Simulation summary

Compound & Case & Theory & Remark & Result \\
\hline
PH$_{3}$* on Al/Cu-terminated θ-CuAl$_{2}$(101) & - & detailed balance with unit sticking on optB88-vdW//rev-vdW-DF2 & the same calculation in rev-vdW-DF2 missed its lab check on binding energies & log10 of the thermal desorption rate constant k$_{des}$ in s⁻¹ at 200 °C 10.4; log10 of the thermal desorption rate constant k$_{des}$ in s⁻¹ at 300 °C 11.2; log10 of the thermal desorption rate constant k$_{des}$ in s⁻¹ at 400 °C 11.7 \\
Pca2₁ ZrO$_{2}$ with 6.25% Tm on cation sites, compensated by vacancies on 1.56% of O sites & fully relaxed Zr$_{30}$Tm$_{2}$O$_{63}$ supercell, one special quasi-random structure & r2SCAN meta-GGA & not checked against measurements & a-axis lattice constant 5.293 Å; b lattice parameter 5.085 Å; c 5.122 Å \\
HCl on the Al/Rh-terminated (110) surface of RhAl at an initial O coverage of 8.9 atoms nm⁻² & in-plane cell area 1.01 nm² & rev-vdW-DF2 & the surface itself rearranges; an adsorbed state may be short-lived; only a state on top of the layer, and a chemisorbed one may have been missed; may include a further rebuilding of the surface & intramolecular Cl–H bond length of the adsorbed species 1.33 Å \\
hydroxylated monoclinic ZrO2(-111), with 2.3 terminal OH, 2.3 bridging OH and 2.3 H2O per nm² & reaction O-H* + SiH2(NEt2)2 → O-SiH2(NEt2)* + HNEt2 (first ligand exchange), 1.33 nm² cell & rev-vdW-DF2//r²SCAN+rVV10 & not checked against measurements & reactant adsorption energy (negative if bound) -0.90 eV; net reaction energy including product desorption, from separated reactants to separated products -0.83 eV; reaction energy for the lowest-energy site found, between separated reactants and separated products -1.06 eV; energy change from separated reactants to products still adsorbed on the surface -1.20 eV; ΔE$_{des}$ of the gaseous product 0.37 eV \\